Computed values

Formula & Case & Method & Remark & Result \\
\hline
a-SiO$_2$ slab with 4.1 surface OH per nm² & reaction [C2H2N3]* + MoCl5 → Cl* + [C2H2N3]MoCl4 at a full inhibitor layer of 1,2,4-triazole (bound by triazole + OH* → C2H2N3* + H2O; 3.4 per nm²), in-plane cell area 1.45 nm² & rev-vdW-DF2//r2SCAN+rVV10 & not checked against measurements; one patch of a glass that a learned potential made; the slab has a lower form & transition-state energy (relative to the separated reactants) -0.12 eV; activation barrier (from the adsorbed state) 1.22 eV; reaction energy (from the separated reactants to the adsorbed products) -0.45 eV; reaction energy (from the separated reactants to the separated products) 0.26 eV \\
amorphous Si$_3$N$_4$ with 4.3 NH$_2$ and 4.3 NH per 100 Å² of surface & reaction N-H* + MoCl5 → N-MoCl4* + HCl at a full inhibitor layer of pinacolborane (bound by HBpin + H* → BC6H12O2* + H2; 1.7 per nm²), less one molecule per cell,, in-plane cell area 1.16 nm² & rev-vdW-DF2//r2SCAN+rVV10 & not checked against measurements; its edge-sharing tetrahedra may be unusually reactive; one patch of a glass that a learned potential made; the slab has a lower form & transition-state energy (relative to the separated reactants) -0.90 eV; activation barrier (from the adsorbed state) 0.56 eV; shift of the transition-state energy by the inhibitor (inhibited less uninhibited surface, each at its best site) -0.07 eV; reaction energy (from the separated reactants to the adsorbed products) -1.03 eV; reaction energy (from the separated reactants to the separated products) -0.69 eV \\
a-HfO$_2$ slab with 6.7 surface OH per nm² & reaction Ru(PhEt)(Et-chd) → Ru(PhEt)* + Et-chd (Ru(PhEt)(Et-chd) = (1-ethyl-1,4-cyclohexadiene)(ethylbenzene)ruthenium), in-plane cell area 1.19 nm² & HSE06-D3(BJ)//r2SCAN+rVV10 & r2SCAN+rVV10 missed its lab check on barriers; a higher saddle may lie on the way; a lower path may exist; a structure isn't fully relaxed; one patch of a glass that a learned potential made; the saddle may be that of another motion & transition-state energy (relative to the separated reactants) 0.88 eV \\
a-Al$_2$O$_3$ slab with 7.2 surface OH per nm² & reaction Si(nPr)Cl3 → SiC3H7Cl2* + Cl* (Si(nPr)Cl3 = trichloro(propyl)silane), in-plane cell area 1.11 nm² & optB88-vdW//r2SCAN+rVV10 & r2SCAN+rVV10 missed its lab check on barriers; one patch of a glass that a learned potential made; the slab has a lower form & transition-state energy (relative to the separated reactants) -0.53 eV \\
bare W(110) slab & reaction Hf(NMe2)4 → C8H23HfN4* + H* (by C-H scission; Hf(NMe2)4 = tetrakis(dimethylamido)hafnium) at a full inhibitor layer of pyrrole (bound by pyrrole → C4H4N* + ½ H2; 4.7 per nm²), less one molecule per cell,, in-plane cell area 1.48 nm² & r2SCAN+rVV10 & not checked against measurements & transition-state energy (relative to the separated reactants) -0.39 eV; activation barrier (from the adsorbed state) 0.80 eV; shift of the transition-state energy by the inhibitor (inhibited less uninhibited surface, each at its best site) 3.23 eV; reaction energy (from the separated reactants to the adsorbed products) -0.70 eV \\
bare Ru(0001) slab & reaction HfCp(NMe2)3 → Hf(C5H5)(NMe2)2* + NMe2* (HfCp(NMe2)3 = (cyclopentadienyl)tris(dimethylamido)hafnium) at a full inhibitor layer of methanesulfonic acid (bound by MeSO3H → CH3SO3* + ½ H2; 5.7 per nm²), less one molecule per cell,, in-plane cell area 1.57 nm² & rev-vdW-DF2//r2SCAN+rVV10 & not checked against measurements; a structure isn't fully relaxed; from a constrained structure, not a true saddle; the inhibitors move aside, over an unknown barrier & transition-state energy (relative to the separated reactants) 3.62 eV; activation barrier (from the adsorbed state) 4.19 eV; shift of the transition-state energy by the inhibitor (inhibited less uninhibited surface, each at its best site) 5.39 eV \\